DFT results

| compound | symmetry | theory | remark | bulk modulus B [GPa] |
|---|---|---|---|---|
| trigonal Hg3Se2Te | P3m1, No. 156 | optPBE-vdW | - | 38 |
| AgAlSe2 | P42/m | DFT-r2SCAN | - | 11 |
| tetragonal Sr2Ag2NiO2Se2 | I4/mmm, No. 139 | PET-OMat-S (machine-learned potential) | - | 67 |
| TiRu7 | Fm-3m | DFT-PBEsol | - | 309 |
| monoclinic MnAsS4 | C2/m, No. 12 | DFT (LDA) | - | 48 |
| InGa3Te4I4 | P1 | rVV10 | - | 18 |
| BaCuP | P63/mmc | DFT-PBEsol | - | 67 |
| monoclinic SnGeSeTe | P2_1/m, No. 11 | DFT (LDA) | - | 35 |
| cubic chromium silver telluride CrAg3Te4 | P-43m, No. 215 | PET-OMat-S (machine-learned potential) | - | 23 |
| La2RhSe | P4/mmm | MACE-MPA-0 (machine-learned potential) | - | 64 |
| Ca2SiGeO6 | Fm-3m | MACE-MPA-0 (machine-learned potential) | - | 179 |
| cubic Na4Ca4As3P | P-43m, No. 215 | PET-OMAD-S (machine-learned potential) | - | 35 |
| trigonal beryllium cadmium selenide BeCd2Se3 | P3m1, No. 156 | PET-OMAD-S (machine-learned potential) | - | 56 |
| Hg4S3Se | Pmn21 | PET-OMat-S (machine-learned potential) | - | 47 |
| ZnAg2SiTe4 | I-42m | PET-OMat-S+D3(BJ) (machine-learned potential) | - | 49 |
| orthorhombic Ta-W-Ti compound Ta3W2Ti | Cmm2, No. 35 | DFT-PBEsol | - | 214 |
| orthorhombic Hg3SSeTe | Imm2, No. 44 | DFT (LDA) | - | 55 |
| monoclinic La-Ni-Ga compound LaNiGa | C2/m, No. 12 | SevenNet-l3i5 (machine-learned potential) | - | 66 |
| monoclinic Mg2Cd2Zn2Te5S | C2, No. 5 | SevenNet-0 (machine-learned potential) | - | 40 |
| monoclinic Mg2CdC3N6 | C2/m, No. 12 | DFT-r2SCAN | - | 104 |
| Cd4ZnS3Se2 | R3m | DFT-PBEsol | - | 60 |
| trigonal strontium calcium phosphide SrCa2P2 | P-3m1, No. 164 | DFT (LDA) | - | 47 |
| tetragonal Ta-W-Ru compound Ta2WRu2 | I4mm, No. 107 | PET-OMat-S (machine-learned potential) | doubtful: the cell is unstable against strain in DFT | 237 |
| orthorhombic InAl3P3Sb | Amm2, No. 38 | PET-OMat-S (machine-learned potential) | - | 62 |